DFT results

triclinic LiMnPO5 (P-1), neutral manganese vacancy (site 2 of 2), 32-atom host supercell, chemical potentials taken from the elemental phases by hybrid DFT (HSE06) (remark: doubtful) → formation energy 10.9 eV
Rb2NaLiCu2As2 (Pm) by DFT-PBEsol → shear modulus (Hill average) 10.50 GPa, Young's modulus (Hill average) 26.99 GPa, highest zone-centre vibration of the computed cell 300.1 cm⁻¹, energy of mixing from RbNaCuAs and RbLiCuAs in the P21/m structure 14.57 meV/atom, Poisson's ratio (Hill average) 0.285, longitudinal speed of sound in a polycrystal 3.042 km/s
tetragonal TaWN (P4/nmm) by DFT-PBEsol → density of states within about 0.4 eV of the Fermi level 0.268 states/eV per atom
rhombohedral KNa2SbCl6 (R3), magnesium incorporated on the sodium sublattice (site 1 of 2), 1-in-8 replacement by DFT (r2SCAN) → net spin moment of the cell 0.998 μB, largest spin moment on one atom 0.127 μB